crystal, space group, system, functional, remark, result
VSc₂AsO₈, Amm2, +0.75% biaxial strain in the (001) plane, HSE, -, "computed smallest direct gap 4.982 eV; median energy of the optical transitions 9.657 eV; energy relative to the unstrained cell 0.766 meV/atom; mean in-plane stress, positive in tension 1.427 GPa"
zinc aluminate spinel, Fd3̄m, +3.6% biaxial strain in the (111) plane, r2SCANh, -, computed smallest direct gap 4.923 eV
SnI₃Br, Pmn2₁, -, vdW-DF-C09, -, computed smallest direct gap 1.745 eV
Y₂S₂Se, R3̄m, on the lattice of Bi2S2Se, CAM-B3LYP, -, computed smallest direct gap 6.703 eV
Ni₂Ca₂O₅, P4/mmm, -, HSE, doubtful, computed smallest direct gap 0.961 eV
Hf₂TiS₃Se₃, R3, -, B1WC, -, computed smallest direct gap 1.605 eV
C₄H₈N₂O₄, C2/m, at 6 GPa, MN12-SX, -, computed smallest direct gap 4.750 eV
Ga4BP5, R3m, at 3 GPa, HSE, -, computed smallest direct gap 1.479 eV; hole mass (harmonic mean over directions) 0.242 m_e